First-principles data

According to DFT-HSE06, interstitial W in wurtzite GaN (P63mc) (charge +2, spin 1, about Cs symmetry, nucleus: Ga with 4 N at 1.91 to 2.00 Å, 2.86 Å from the atom with the most spin) (remark: the isotropic part lacks core polarization) has a smallest-magnitude principal value of the ⁶⁹Ga hyperfine tensor of 42.6 MHz, a ⁶⁹Ga principal hyperfine coupling constant (second largest in magnitude) of 43.3 MHz and a largest-magnitude principal value of the ⁶⁹Ga hyperfine tensor of 49.6 MHz.

At the DFT-HSE06 level, vanadium substituting for gallium in beta-gallia (charge 0, spin 1, on the Ga site with 6 O at a mean 2.00 Å, about Cs symmetry, nucleus: Ga with 4 O at 1.83 to 1.86 Å, 3.34 Å from the atom with the most spin, mean of 2 alike) (remark: the isotropic part lacks core polarization) shows a smallest-magnitude principal value of the ⁶⁹Ga hyperfine tensor of 19.4 MHz, a ⁶⁹Ga principal hyperfine coupling constant (second largest in magnitude) of 19.6 MHz and a largest-magnitude principal value of the ⁶⁹Ga hyperfine tensor of 23.0 MHz.